Task: estimate the r²SCAN+rVV10 result for a surface Pt atom (bonded to 9 Pt, and to O of the adsorbate; level with the adsorbate-free surface's top heavy atom) beside intact adsorbed hexafluoroacetylacetone (enol) on bare Pt(111) (coverage 0.94 per nm²).
Answer: shortest Pt–Pt bond 2.71 angstrom, largest bonded Pt–Pt distance 3.03 angstrom and length of the Pt-O bond to the adsorbed species 2.09 angstrom

Task: estimate the r²SCAN+rVV10 result for a short-circuited SrRuO$_3$/PbTiO$_3$/SrRuO$_3$ (001) capacitor with a tetragonal P4mm film and SrO-terminated electrodes (17-cation-plane film, TiO$_2$ termination, cubic perovskite SrRuO$_3$ electrodes coherently strained to the film, sharp single-domain model, top terminal cation plane fully Nb-substituted, polarization pointing down, away from the top interface) (remark: the same calculation in HSE06 missed its lab check; sensitive to the k-mesh; carriers spilled into the film in r2SCAN+rVV10, so barriers and fields reflect a pinned band edge, not the interface; electrons in the film probably pin an interface's barrier).
Answer: E$_C$ − E$_F$ at the interface that the polarisation points away from 0.24 eV, n-type SBH (polarization into the interface) -0.29 eV, E$_F$ − E$_V$ at the interface that the polarisation points away from 1.76 eV and hole barrier Φ$_h$ at the interface with positive bound polarization charge 2.29 eV